Computed values

According to RPBE//rev-vdW-DF2, H2O(ads) on CH2CHCH2-precovered Ir(111) with a CH2CHCH2 areal density of 2.9 × 10^14 cm⁻² (1.03 nm² cell) (remark: the same calculation in rev-vdW-DF2 missed its lab check on clean surfaces; it binds differently on the clean surface) has a change in adsorbate binding energy from the clean surface (positive = weakened, negative = strengthened) of 0.15 eV. According to r²SCAN+rVV10//rev-vdW-DF2, the NO adsorbate on the Ru(0001) slab with a pre-existing adlayer of 1.9 Cp rings/nm² (1.59 nm² cell) (remark: the same calculation in rev-vdW-DF2 missed its lab check on clean surfaces; the clean surface's cell may differ in width) has a change in adsorbate binding energy from the clean surface (positive = weakened, negative = strengthened) of -0.14 eV. According to optB88-vdW//rev-vdW-DF2, SiH3CH3 on Si-terminated C54 TiSi2(111) with preadsorbed CH3CH(CH3)O (4.4 nm⁻²) (1.36 nm² cell) (remark: the same calculation in rev-vdW-DF2 missed its lab check on clean surfaces; the surface itself rearranges; the layer rearranges into a lower form than its reference; an adsorbed state may be short-lived; the search may have missed a lower arrangement of the layer; it binds differently on the clean surface) has a change in adsorbate binding energy from the clean surface (positive = weakened, negative = strengthened) of 0.14 eV. At the optB88-vdW//rev-vdW-DF2 level, MoO2Cl2 adsorbed on Si-terminated tetragonal MoSi2(112) precovered with 6.5 CH3 per nm² (1.24 nm² cell) (remark: the same calculation in rev-vdW-DF2 missed its lab check on clean surfaces; the surface itself rearranges; the layer rearranges into a higher form than its reference, and a lower one may exist; it may split as it lands; an adsorbed state may be short-lived; the layer has a lower arrangement that the search missed; may include a further rebuilding of the surface) shows a change in adsorbate binding energy from the clean surface (positive = weakened, negative = strengthened) of 0.35 eV. According to r²SCAN+rVV10//rev-vdW-DF2, TiCpCl3 adsorbed on Al-terminated γ-TiAl(110) precovered with 6.6 H per nm² (1.37 nm² cell) (remark: the same calculation in rev-vdW-DF2 missed its lab check on clean surfaces; the energy of spin polarization is rev-vdW-DF2's; the layer rearranges into a lower form than its reference; the slab's lower magnetic state isn't used; it binds differently on the clean surface) has a change in adsorbate binding energy from the clean surface (positive = weakened, negative = strengthened) of -0.94 eV. According to rev-vdW-DF2, atomic H adsorbed on Rh(111) precovered with 1.3 hfac per nm² (1.57 nm² cell, hfac: hexafluoroacetylacetonate) (remark: this method missed its lab check on clean surfaces; the clean surface's cell may differ in width) has a change in adsorbate binding energy from the clean surface (positive = weakened, negative = strengthened) of 0.02 eV. According to rev-vdW-DF2, NiCl2 on the Si-terminated (111) surface of NiSi2 precovered with 8.7 Cl/nm² (1.15 nm² cell) (remark: this method missed its lab check on clean surfaces; the surface itself rearranges; it may split as it lands) has a change in adsorbate binding energy from the clean surface (positive = weakened, negative = strengthened) of 2.27 eV. At the rev-vdW-DF2 level, SiH3SiH2 on the Si-terminated (10-12) surface of TaSi2 precovered with 6.5 I/nm² (1.53 nm² cell) (remark: this method missed its lab check on clean surfaces; the surface itself rearranges; an adsorbed state may be short-lived; the search may have missed a lower arrangement of the layer; the clean surface was searched harder than the layer) shows a change in adsorbate binding energy from the clean surface (positive = weakened, negative = strengthened) of 2.02 eV.